DFT results

Sc2Bi2SrO7 (R32) / MACE-MPA-0 (machine-learned potential) / formation energy -2.5 eV per atom
Pd2NiSn (Fm-3m) / LAK / formation energy -0.2 eV per atom
NaScS2 (R-3m) / optB86b-vdW / formation energy -1.6 eV per atom
BiHgNaF6 (P3) / DFT (r2SCAN) / formation energy -2.4 eV per atom
ordered Cs0.5Rb1.5N3I (P4) / hybrid DFT (HSE06) / formation energy -0.6 eV per atom
Sn8AuCu (C222) / DFT (r2SCAN) / formation energy 0.1 eV per atom
TaTi2SiC4 (P3m1) / r2SCAN+rVV10 / formation energy -0.2 eV per atom
InZnFe4Ti6 (I4/mmm) / BLYP (remark: doubtful: it includes the strain energy of another functional's geometry) / formation energy -0.3 eV per atom
PdMn (P4/mmm) / RPA@PBEsol (remark: doubtful: it includes the strain energy of another functional's geometry) / formation energy -0.4 eV per atom
RuPt (P4/nmm) / DFT (LDA) / formation energy 0.0 eV per atom
SnLaAl (I4/mmm) / DFT (PBEsol) / formation energy -0.6 eV per atom
PbCaC4N4S4 (C2) / rev-vdW-DF2 (remark: doubtful: it includes the strain energy of another functional's geometry) / formation energy -0.2 eV per atom
BiCaS3 (C2/m) / PET-OMAD-S (machine-learned potential) / formation energy -0.9 eV per atom
GaAl3As2P2 (P3m1) / DFT (LDA) / formation energy -0.5 eV per atom
PdTa6Sb (Pm-3) / MACE-MPA-0 (machine-learned potential) / formation energy -0.1 eV per atom
SnAlHf4C2 (P-6m2) / hybrid DFT (HSE06) (remark: doubtful: it includes the strain energy of another functional's geometry) / formation energy -0.8 eV per atom
PtSr4 (P2/m) / PET-OMat-S (machine-learned potential) / formation energy -0.4 eV per atom
AgYSi (P-6m2) / hybrid DFT (HSE06) (remark: doubtful: it includes the strain energy of another functional's geometry) / formation energy -0.5 eV per atom
cubic CsGeBr3 (Pm-3m) / DFT (PBEsol) / formation energy -1.3 eV per atom
Zn3La (Pmmn) / DFT (PBEsol) / formation energy -0.3 eV per atom
Ta3W5 (Pmm2) / DFT (PBEsol) / formation energy 0.0 eV per atom
Mo2MnVPt4 (Cmmm) / DFT (PBEsol) / formation energy -0.4 eV per atom
Cu3InO2 (P2) / MACE-MPA-0+D3(BJ) (machine-learned potential) (remark: doubtful: it relaxed to a cell whose proportions differ from the given one's by over 8%) / formation energy -0.5 eV per atom
GaCuYCa (F-43m) / PET-OMat-S (machine-learned potential) / formation energy -0.3 eV per atom
tungsten diboride (R-3m) / r2SCAN+SOC / formation energy -0.3 eV per atom
LaCa (P-3m1) / DFT (PBEsol) / formation energy 0.0 eV per atom
BaGe2Br6 (C2/m) / rSCAN (remark: doubtful: it includes the strain energy of another functional's geometry) / formation energy -1.3 eV per atom
NiCo2Ti (P4/mmm) / hybrid DFT (HSE06) (remark: doubtful: it includes the strain energy of another functional's geometry) / formation energy -0.3 eV per atom
CuV (P2_1/m) / hybrid DFT (HSE06) / formation energy 0.2 eV per atom
Re2WTaP4 (Fmm2) / r2SCAN+SOC / formation energy -0.4 eV per atom
HgZn5Se6 (C222) / PBEsol+D3 (remark: doubtful: it includes the strain energy of another functional's geometry) / formation energy -0.5 eV per atom
In2Ga4PAs5 (P3m1) / DFT (PBEsol) / formation energy -0.3 eV per atom